DFT results

[learned potential, on a structure that it relaxed and DFT didn't] NbOsP (210) [Pnma, no. 62]: MLIP adsorption energy of N (MLIP-relaxed structure, no DFT relaxation) = -0.62 eV
[learned potential, on a structure that it relaxed and DFT didn't] ZrWRu2P2 [P21/m], (101) surface: MLIP adsorption energy of N (MLIP-relaxed structure, no DFT relaxation) = -0.46 eV
[learned potential, on a structure that it relaxed and DFT didn't] RhPd2AuBe2 [P4/mmm], (001) surface: MLIP adsorption energy of N (MLIP-relaxed structure, no DFT relaxation) = 1.14 eV, MLIP adsorption energy of O (MLIP-relaxed structure, no DFT relaxation) = 1.58 eV, adsorption energy of N relative to that of O from a machine-learned potential, on a structure relaxed with that potential rather than DFT = -0.44 eV